Computed values

Within WC, Ag3Hf2TiZr6 in Cmmm (remark: doubtful: it includes the strain energy of another functional's geometry) is found to have an energy of mixing from HfZr2Ag and TiZr2Ag in the P4/mmm structure of 4.912 meV/atom.